Calculated properties

r2SCAN gives rhombohedral ScMgS$_2$ (R$\bar{3}$m, no. 166) a ρ(300 K) of 34 μΩ-cm.
PBEsol predicts that Y2La2ON3 (Pm) has a Debye temperature from elastic wave velocities of 482.5 K.
r2SCAN predicts that RuAl2 (Fddd) (+1% biaxial strain in the (100) plane, other dimensions held) (remark: without LO-TO splitting) has a maximum zone-center phonon frequency (no LO-TO splitting) of 464 cm-1.
TM gives tetragonal GaTiSc$_2$O (P4/mmm, no. 123) a magnetic moment of 0.1 μ_B/atom.
PET-OMat-S (machine-learned potential) gives tetragonal ZrCdAg$_2$Te$_4$ (I$\bar{4}$2m, no. 121) a formation energy from the elements of -0.4 eV per atom.
HSE06 gives cubic ZnO$_2$ (Pa$\bar{3}$, no. 205) (+3% biaxial strain in (001), no Poisson relaxation) a theoretical smallest direct gap of 4.320 eV, an E(ε) − E(0) of 17.42 meV per atom and a direction-averaged in-plane stress σ$_{ip}$ (positive for tension) of 8.739 GPa.
vdW-DF-cx gives RuPd2NiGe2 (P-4m2) a V/N of 14 A^3/atom.
LDA gives cubic SnAuPd$_2$ (Fm$\bar{3}$m, no. 225) (remark: doubtful: it includes the strain energy of another functional's geometry) a formation energy from the elements of -0.4 eV per atom.
r2SCAN predicts that In2AlNSb2 (P3m1) (at 2 GPa) (remark: doubtful) has a phonon-induced electrical resistivity parallel to the basal plane at 300 K of 79.28 μΩ-cm, a phonon-induced electrical resistivity in the c direction at 300 K of 132.2 μΩ-cm, a λ$_e$-ph of 0.349 and an electron mean free path (EMFP) at 300 K of 6.966 nm.
non-SCC DFTB (tight binding) predicts that 15R-SiC (R3m) (-0.8% biaxial strain in the (11-20) plane) has an E(ε) − E(0) of 2.223 meV per atom and a direction-averaged in-plane stress σ$_{ip}$ (positive for tension) of -4.328 GPa.
PBEsol gives orthorhombic Mg$_3$SSe$_2$ (Immm, no. 71) a V/N of 19 A^3/atom.
PBEsol predicts that Y5ScWO12 (P1) (remark: doubtful) has a directionally averaged hole effective mass (harmonic mean) of 2.571 m0.